Calculated properties

hexagonal SrPd5(10-10) on trigonal Sb2Te(0001) / r2SCAN+rVV10 / work of separation: 2.41 J/m² / shortest distance across the interface: 2.49 Å / junction contact potential: 1.00 eV
1L-WSe2 covered by a-In2Si2O7 / r2SCAN with hybrid band edges (remark: a learned potential made the glass; this method failed its lab check) / CBO (barrier for electrons): -0.42 eV / VBO (barrier for holes): 3.853 eV
cubic YAg(110) on cubic C(110) / r2SCAN+rVV10 / shortest distance across the interface: 2.33 Å
Al(111)/Mo-terminated A15-type Mo3Si(110) / r2SCAN+rVV10 / interface spacing: 1.48 Å
GaN covered by a-Zr0.6La0.4O1.8 / dielectric-dependent PBE0 (remark: a learned potential made the glass) / calculated insulator band gap: 5.533 eV
junction between LaGa0.5Sc0.5O3 and CaZr0.25Sn0.75O3, (001) orientation, at the in-plane lattice constant of LaGa0.5Sc0.5O3 / a dielectric-dependent hybrid + SOC (remark: this method failed a lab check: barrier for electrons) / conduction-band offset (second layer minus the first layer): -1.719 eV
tetragonal In(110) contact on monoclinic BiO2(11-1) / r2SCAN+rVV10 with HSE06 band edges (remark: this method failed a lab check: a barrier's change between two metals on one substrate) / n-SBH: -0.06 eV / p-SBH: 2.37 eV
cubic AlP(110)/tetragonal CuAlSe2(110) heterojunction / DFT-HSE06 / valence-band offset (film minus the substrate): -0.38 eV
tetragonal CuAlS2(101)/cubic AlP(110) heterojunction / r2SCAN+rVV10 with HSE06 band edges / valence-band offset (film minus the substrate): 0.02 eV / conduction-band offset (film minus the substrate): 0.89 eV
P-6m2 NbN(10-10) on I4/mmm WSi2(001) / r2SCAN+rVV10 / work of separation: 2.21 J/m² / shortest distance across the interface: 1.85 Å / junction contact potential: 1.02 eV
amorphous Pr0.8Zr0.2O1.6 on 4H-SiC / DFT-r2SCAN (remark: a learned potential made the glass) / gate insulator density ρ_ins: 6.267 g/cc / ε_inf (insulator): 4.263
tetragonal Pd4S(100) on cubic PrB6(111) / r2SCAN+rVV10 / work of separation: 3.26 J/m² / shortest distance across the interface: 2.15 Å / junction contact potential: 0.93 eV
hexagonal CaAgAs(10-10) on hexagonal MoS2(0001) / r2SCAN+rVV10 / work of separation: 0.67 J/m² / shortest distance across the interface: 2.87 Å / interfacial dipole shift: -1.36 eV
cubic ThGe(100) on orthorhombic NaAlF4(010) / r2SCAN+rVV10 / shortest distance across the interface: 2.98 Å / interfacial dipole shift: 1.21 eV
GaAs0.625Sb0.375/In0.3125Al0.1875Ga0.5As on InP(001) / HSE06 + SOC / conduction-band offset (second layer minus the first layer): -0.082 eV / valence-band offset (first layer minus the second layer): 0.406 eV / calculated band gap Eg of the first layer: 0.637 eV / calculated band gap Eg of the second layer: 0.961 eV
HfSeS/GeSe van der Waals heterostructure / r2SCAN+rVV10 with HSE06 band edges (remark: this method failed a lab check: barrier for holes) / valence-band offset (bottom layer minus the top layer): 0.998 eV
cubic ScAl3(100) on cubic HfN(100) / r2SCAN+rVV10 / work of separation: 1.95 J/m² / shortest distance across the interface: 2.52 Å / junction contact potential: 2.24 eV
cubic AgSbF6(110)/cubic CsPbF3(110) heterojunction / r2SCAN+rVV10 with HSE06 band edges / valence-band offset (film minus the substrate): -2.79 eV
cubic RbCl(100) on tetragonal Ca4As2O(001) / r2SCAN+rVV10 / work of separation: 0.71 J/m² / shortest distance across the interface: 2.84 Å / interfacial dipole shift: -1.40 eV
Cr(110)/M′-fergusonite-type YTaO4(010) / r2SCAN+rVV10 with HSE06 band edges / n-SBH: 1.15 eV
orthorhombic Ta3N5(110) on hexagonal Li3N(10-10) / r2SCAN+rVV10 / work of separation: 2.22 J/m² / shortest distance across the interface: 1.91 Å / interfacial dipole shift: 2.10 eV
Y5Si3/Si(100) contact, with interfacial Ga / DFT-r2SCAN / interface energy per unit area: 0.22 J/m²
Si-site C at the interface of TiSi2(311) (C54 structure) with silicon (111), 1.3 x 10^14 cm^-2 / DFT-HSE06 (remark: another sort of site lies lower; the contact is strongly strained; a lone dopant may differ; an idealized interface; the same calculation in r2SCAN failed its lab check) / ΔE_seg (bulk Si → interface): -0.83 eV / segregation energy referenced to the C54-TiSi2 interior (negative favours the interface): -2.37 eV / energy cost of moving the dopant from bulk silicon into bulk C54-phase TiSi2: 1.53 eV
crystalline OsRh gate electrode on a-HfSiO4, interfacial oxygen 7 nm⁻² / r2SCAN with HSE06 band edges (remark: a learned potential made the glass; doubtful) / p-SBH: 2.609 eV